formula	system	functional	remark	thermodynamic threshold energy at 0 K [eV]
gas-phase dissociative electron attachment e⁻ + SnMe(NH2)2 → SnMe(NH2)⁻ + NH2	-	r2SCAN-D4//ωB97X-D3(BJ)	not checked against measurements	1.18
gas-phase dissociative electron attachment e⁻ + MoCl3(PMe3) → MoCl2(PMe3)⁻ + Cl	-	ωB97M-V//ωB97X-D3(BJ)	not checked against measurements; a ground state's spin is unsure	2.72
the gas-phase dissociative electron attachment e⁻ + tBu-amd → (CH3)3CNCNC(CH3)3 + CH3⁻	parent molecule: the neutral radical of the N,N'-di-tert-butylacetamidinato ligand	r2SCAN-D4//ωB97X-D3(BJ)	not checked against measurements	0.63
the gas-phase ion-pair formation e⁻ + FSO3H → OSFO2⁻ + H⁺ + e⁻	parent molecule: fluorosulfonic acid	r2SCAN-D4//ωB97X-D3(BJ)	not checked against measurements	13.06
gas-phase dissociative ionization e⁻ + Hthd → (CH3)3CCCHC(O)C(CH3)3 + OH⁺ + 2 e⁻	parent molecule: 2,2,6,6-tetramethyl-3,5-heptanedione (enol)	r2SCAN-D4//ωB97X-D3(BJ)	-	18.01
the gas-phase dissociative ionization e⁻ + W(OH)4 → W(OH)3 + OH⁺ + 2 e⁻	-	B2GP-PLYP-D3(BJ)//ωB97X-D3(BJ)	not checked against measurements; a ground state's spin is unsure	17.43
gas-phase ion-pair formation e⁻ + InMe2(NMe3) → InMe2⁻ + NMe3⁺ + e⁻	-	B2GP-PLYP-D3(BJ)//ωB97X-D3(BJ)	not checked against measurements	7.18
the gas-phase ion-pair formation e⁻ + SnH3Br → SnH3⁺ + Br⁻ + e⁻	-	B2GP-PLYP-D3(BJ)//ωB97X-D3(BJ)	not checked against measurements	7.73
gas-phase ion-pair formation e⁻ + ZrCl3(NHtBu) → ZrCl2(NHtBu)⁺ (rearranged) + Cl⁻ + e⁻	-	B2GP-PLYP-D3(BJ)//ωB97X-D3(BJ)	not checked against measurements	8.10
gas-phase electron–CoBr(CO) collision process yielding the Co(CO)⁺ fragment ion, a neutral Br atom and 2 free electrons	-	ωB97M-V//ωB97X-D3(BJ)	not checked against measurements	10.71
gas-phase negative ion formation via e⁻ + TiF3Cl → TiF3 + Cl⁻	-	PBE0-D3(BJ)//ωB97X-D3(BJ)	not checked against measurements	0.49
Cl⁺ fragment ion production via e⁻ + InCl(PH3) → In(PH3) + Cl⁺ + 2e⁻ in the gas phase	-	CCSD(T)//ωB97X-D3(BJ)	not checked against measurements	17.38
gas-phase dissociative attachment (e + Pb(OH)2 → OH⁻ + Pb(OH))	-	PBE0-D3(BJ)//ωB97X-D3(BJ)	not checked against measurements	1.72
gas-phase electron–SnH(NH2)2 collision process yielding the Sn(NH2)2⁺ fragment ion, a neutral H atom and 2 free electrons	-	ωB97M-V//ωB97X-D3(BJ)	not checked against measurements	9.54
gas-phase dissociative electron attachment e⁻ + MoO2Cl(NEt2) → MoO2Cl + NEt2⁻	-	r2SCAN-D4//ωB97X-D3(BJ)	not checked against measurements	3.03
the gas-phase dissociative ionization e⁻ + SiO(OH)2 → SiO(OH)⁺ + OH + 2 e⁻	-	r2SCAN-D4//ωB97X-D3(BJ)	not checked against measurements	14.46
gas-phase negative ion formation via e⁻ + SnCl2Br2 → SnCl2Br + Br⁻	-	ωB97M-V//ωB97X-D3(BJ)	not checked against measurements	-0.30
dissociative electron attachment to gas-phase SF3Br yielding SF3⁻ + Br	-	CCSD(T)//ωB97X-D3(BJ)	not checked against measurements	-1.21
gas-phase dissociative electron attachment e⁻ + Cu(acac)(OH2) → Cu(acac)⁻ + H2O	acac: acetylacetonato	PBE0-D3(BJ)//ωB97X-D3(BJ)	not checked against measurements	0.26
the gas-phase ion-pair formation e⁻ + CoCl(CO) → Co(CO)⁺ + Cl⁻ + e⁻	-	B2GP-PLYP-D3(BJ)//ωB97X-D3(BJ)	not checked against measurements	8.04
gas-phase ion-pair formation e⁻ + Zn(NEtMe) → Zn⁺ + NEtMe⁻ + e⁻	-	CCSD(T)//ωB97X-D3(BJ)	not checked against measurements	9.33
dipolar dissociation (DD) channel e⁻ + SO2(OH) → [OH]⁻ + [SO2]⁺ + e⁻ (gas phase)	-	CCSD(T)//ωB97X-D3(BJ)	not checked against measurements	11.60
the gas-phase dissociative electron attachment e⁻ + SiFClI2 → SiFClI + I⁻	-	PBE0-D3(BJ)//ωB97X-D3(BJ)	not checked against measurements	0.09
gas-phase dissociative ionization e⁻ + GeMeF2 → GeMeF + F⁺ + 2 e⁻	-	CCSD(T)//ωB97X-D3(BJ)	not checked against measurements	21.19
gas-phase dissociative ionization e⁻ + ZnEt2(PMe3) → ZnEt2⁺ + PMe3 + 2 e⁻	-	PBE0-D3(BJ)//ωB97X-D3(BJ)	not checked against measurements	8.32
Cl⁺ fragment ion production via e⁻ + SnCl3(OH) → SnCl2(OH) + Cl⁺ + 2e⁻ in the gas phase	-	r2SCAN-D4//ωB97X-D3(BJ)	not checked against measurements	16.53
the gas-phase dissociative electron attachment e⁻ + W(SiMe3)F5 → W(SiMe3)F4⁻ + F	-	r2SCAN-D4//ωB97X-D3(BJ)	not checked against measurements	2.53
reaction HfCl4(g) + e⁻ → HfCl3⁺(g) + Cl⁻(g) + e⁻	-	ωB97M-V//ωB97X-D3(BJ)	not checked against measurements	9.42
dissociative electron attachment to gas-phase FeH2 yielding FeH⁻ + H	-	ωB97M-V//ωB97X-D3(BJ)	not checked against measurements	2.03
the gas-phase dissociative electron attachment e⁻ + WO2I → WO2 + I⁻	-	r2SCAN-D4//ωB97X-D3(BJ)	not checked against measurements	0.56
gas-phase dissociative ionization e⁻ + VO(OiPr)2 → VO(OiPr)⁺ + OiPr + 2 e⁻	-	B2GP-PLYP-D3(BJ)//ωB97X-D3(BJ)	not checked against measurements	11.83
gas-phase dissociative ionization e⁻ + GeMe3(NSi2H6) → GeMe2(NSi2H6) + CH3⁺ + 2 e⁻	-	B2GP-PLYP-D3(BJ)//ωB97X-D3(BJ)	not checked against measurements	13.16